Computed values

Crystal & Symmetry & Functional & Surface formation energy [J m-2] \\
\hline
SnAl2O5(100) surface & Cmcm & r²SCAN & 1.25 \\
CdAgSb(210) surface & F-43m & r²SCAN & 0.55 \\
Ga15WGe4Sb8Te4(110) surface & Cm & r²SCAN+rVV10 & 0.66 \\
Sn2GaMg6(015) surface & Immm & r²SCAN & 0.66 \\